Computed values

## B4N3P (space group P-6m2)
PET-OMat-S+D3(BJ) (machine-learned potential) results
cell volume per atom: 10.7 A^3/atom